## FeRuScTa [#99]
r²SCAN results
plasma frequency: 3.44 eV
rms Fermi velocity: 4.92 ×10⁵ m/s
resistivity times mean free path: 21.5 ×10⁻¹⁶ Ω m²
lowest plasma frequency: 2.88 eV
highest plasma frequency: 3.69 eV
resistivity times mean free path along best axis: 18.7 ×10⁻¹⁶ Ω m²

## IrNbPtV [#47]
r²SCAN results
mean Bader basin volume (Nb): 12.6 Å³
mean Bader basin volume (V): 9.8 Å³
mean Bader basin volume (Ir): 18.9 Å³
mean Bader basin volume (Pt): 18.9 Å³